Within r2SCAN, for the best-conducting or the mean polarisation, KTl4 [I4/mmm] (remark: above a zero of ε1 at 2.32 eV that is too damped to count) is found to have a lowest plasmon energy for the most conductive or the average polarisation of 9.67 eV. cubic La4AgCd3 [Im-3m] was studied in DFT-r2SCAN, where its atomic volume equals 30 Å^3/atom.